Compound, Space group, Case, Method, Remark, Result, observed
CdS (cadmium monosulfide), R3m, "(11-20)-oriented surface, d_slab = 10.3 Å", HSE12s, -, calculated energy gap 2.74 eV, "bulk CdS (phase not stated): band gap 2.42 eV (direct, bulk)"
AgIn₃As₂S₂, P-4m2, "neutral missing indium atom (VIn) (next to 4 As), 32-atom supercell", r²SCAN, -, average outward breathing displacement of the defect's nearest neighbours -0.355 Å; maximum host-atom displacement 0.356 Å, -
Ta6Ru7, R-3m, "neutral Ru vacancy (6-fold site), 52-atom cell", HSE06, -, average DOS within approximately ±0.4 eV of the Fermi level 0.849 states/eV per atom, -
HfMoSn₂Se₈, C2/m, "two-dimensional structure, 2-layer", r²SCAN, not the ground state, magnetization M 0.16 μB/atom, -
TiTaPt₂Al₄, Pmm2, "neutral missing aluminum atom (VAl) (site 2 of 4), 32-atom cell, chemical potentials of the pure elements", r²SCAN, -, defect formation enthalpy ΔHf 2.29 eV, -
Mg₃Ta₆O₁₁, P-3m1, "oxygen-site bromine (BrO) (next to 4 Ta), on 1 of 22 sublattice sites", SevenNet-l3i5 (machine-learned potential), -, ΔE_sub 5.93 eV, -
RbSb, P212121, "(001) surface, 12.7 Å film", HSE06, -, CBM depth below vacuum 1.14 eV, -
(10-10) ZrPdSi surface, P-62m, d_slab = 22.8 Å, r²SCAN, -, work function φ 3.20 eV, -
(110) CV₂ surface, Pbcn, d_slab = 3.5 Å, HSEsol, -, calculated energy gap 0.00 eV, "bulk VC0.5 (alloy, orthorhombic, Pbcn): band gap 0 eV (a metal, no gap)"
WFeCo2, P4/mmm, -, SCAN, -, average DOS within approximately ±0.4 eV of the Fermi level 0.713 states/eV per atom, -
(010) ScAsTe surface, Pnma, d_slab = 9.7 Å, MS1, -, work function φ 4.53 eV, -
SnHf₂MoS₈, C2/m, "neutral tin-on-hafnium antisite defect (SnHf), 24-atom supercell", r²SCAN, -, average outward breathing displacement of the defect's nearest neighbours 0.028 Å; maximum host-atom displacement 0.225 Å, -
In3GaPAs3, P3m1, "(11-20) surface, 10.5 Å film", r²SCAN, -, E_vac − E_VBM 5.29 eV, -
HfTi2V2N5, I4/mmm, "(110) surface, 8.5 Å film", MACE-MPA-0 (machine-learned potential), -, E_surf 1.13 J/m², -
ZrPtIn5, P4/mmm, "Pd substituting for Pt, 1 in 4", r²SCAN, -, average DOS within approximately ±0.4 eV of the Fermi level 0.430 states/eV per atom, -
(001) Tl₂RuCl₂Br₄ surface, C2/m, d_slab = 17.5 Å, HSE06, -, largest on-site spin moment 1.628 μB, -